* H at an interstitial site in amorphous In-Al-Zn oxide (In:Al:Zn = 3:1:2 at. ratio), mean over O sites bonded to 1 In + 2 Al: r2SCAN (remark: a learned potential made the glass; not checked against measurements) energy relative to the average O site (charge +1) 0.26 eV